Simulation summary

r2SCAN+rVV10 run on bare InSb(110), neutral Be atom on In's site, lateral cell area of 1.80 nm² finished: mean length of the Be atom's bonds to the host (in the top atomic layer) = 2.44 Å, mean length of the Be atom's bonds to the host (in the second atomic layer) = 2.51 Å, mean length of the Be atom's bonds to the host (in the third atomic layer) = 2.50 Å, mean length of the Be atom's bonds to the host (in the fourth atomic layer) = 2.51 Å, mean length of the Be atom's bonds to the host (in the sixth atomic layer) = 2.51 Å